crystal	symmetry	case	functional	remark	result
CoGeV	P63/mmc	-0.8% biaxial strain in the (0001) plane	vdW-DF3-opt1	doubtful: the average over energy may be far from the value at the Fermi level itself, and can even change the other way	density of states within about 0.2 eV of the Fermi level 1.040 states/eV per atom
Ag4Pt2GaSi	P-6m2	on the lattice of Mg4Pt2GaSi	r2SCAN	-	density of states within about 0.2 eV of the Fermi level 0.391 states/eV per atom
Ag2Cu	I4/mmm	-	HSE12s	-	density of states within about 0.2 eV of the Fermi level 0.231 states/eV per atom; mean Fermi velocity 12.72 10⁵ m/s
Co5Nb	Cmmm	on the lattice of NbIr5	HSE12s	-	density of states within about 0.2 eV of the Fermi level 0.357 states/eV per atom; spin polarisation near the Fermi level -7.37 %; largest spin moment on one atom 2.676 μB
Mo4Nb3Ru2	P-3m1	-	r2SCAN	doubtful	density of states within about 0.2 eV of the Fermi level 0.911 states/eV per atom
L12 TaRh3	Pm-3m	-3.6% uniaxial strain along [110], other dimensions held	mTASK	-	density of states within about 0.2 eV of the Fermi level 0.428 states/eV per atom; mean Fermi velocity 6.298 10⁵ m/s
AsLu2Te	R3m	-	PBEsol+SOC	-	density of states within about 0.2 eV of the Fermi level 0.461 states/eV per atom; mean Fermi velocity 4.207 10⁵ m/s
AgGeSb	F-43m	-	r2SCAN	-	density of states within about 0.2 eV of the Fermi level 0.215 states/eV per atom; mean Fermi velocity 5.654 10⁵ m/s
CuPdSc2	P4/mmm	-	r2SCAN	-	density of states within about 0.2 eV of the Fermi level 0.700 states/eV per atom; mean Fermi velocity 5.279 10⁵ m/s; Drude plasma energy (mean over directions) 5.929 eV; Drude plasma energy (in the basal plane) 6.043 eV; Drude plasma energy (along c) 5.695 eV; resistivity times mean free path, ρλ (mean over directions) 8.358 10⁻¹⁶ Ω m²
TiAgAl2	P-6m2	-	LDA	-	density of states within about 0.2 eV of the Fermi level 0.445 states/eV per atom; mean Fermi velocity 4.006 10⁵ m/s; shear modulus (Hill average) 66.29 GPa; Young's modulus (Hill average) 168.7 GPa; elastic constant C11 194.8 GPa; elastic constant C12 82.37 GPa
Mo4W	C2/m	-	HSE06	-	density of states within about 0.2 eV of the Fermi level 0.419 states/eV per atom
AgIn5	P4/mmm	-	vdW-DF3-opt2	-	density of states within about 0.2 eV of the Fermi level 0.443 states/eV per atom
AlNbTiW	P4mm	at 2.5 GPa	r2SCAN	-	density of states within about 0.2 eV of the Fermi level 0.526 states/eV per atom; mean Fermi velocity 2.802 10⁵ m/s
CaLa3Mg2	P4/mmm	-	HISS+SOC	-	density of states within about 0.2 eV of the Fermi level 0.720 states/eV per atom
AuCu5	C2/m	-	r2SCAN	-	density of states within about 0.2 eV of the Fermi level 0.282 states/eV per atom
AgSb3	P4/mmm	on the lattice of AgIn3	WC	-	density of states within about 0.2 eV of the Fermi level 0.515 states/eV per atom; mean Fermi velocity 8.810 10⁵ m/s
PtIn2	I4/mcm	-	PBEsol	doubtful	density of states within about 0.2 eV of the Fermi level 0.375 states/eV per atom
MgNb2Rh3	P4/mmm	-	r2SCAN+rVV10	-	density of states within about 0.2 eV of the Fermi level 0.829 states/eV per atom
Ag2BaIn2Mg	P-3m1	-	HSE06	-	density of states within about 0.2 eV of the Fermi level 0.476 states/eV per atom
AlFeGe	P4/nmm	+2.25% shear strain between [110] and [001]	r2SCAN	-	density of states within about 0.2 eV of the Fermi level 0.518 states/eV per atom; energy relative to the unstrained cell 1.623 meV/atom; shear stress 1.647 GPa
BaMgZn2	Fm-3m	-	HSE06	-	density of states within about 0.2 eV of the Fermi level 0.648 states/eV per atom; mean Fermi velocity 4.318 10⁵ m/s
PdPtRhTa	I-4m2	-	PBEsol	-	density of states within about 0.2 eV of the Fermi level 0.609 states/eV per atom; mean Fermi velocity 3.783 10⁵ m/s; shear modulus (Hill average) 119.5 GPa; Young's modulus (Hill average) 313.0 GPa; elastic constant C11 367.0 GPa; elastic constant C12 223.3 GPa
AuNi4	C2/m	-	PBEsol	doubtful: it relaxed to a cell whose proportions differ from the given one's by over 8%	density of states within about 0.2 eV of the Fermi level 1.544 states/eV per atom; spin polarisation near the Fermi level -76.42 %; shear modulus (Hill average) 74.90 GPa; Young's modulus (Hill average) 200.5 GPa; largest spin moment on one atom 0.694 μB; Poisson's ratio (Hill average) 0.338
Al2ScZr3	P-4m2	-	HSE06	-	density of states within about 0.2 eV of the Fermi level 0.556 states/eV per atom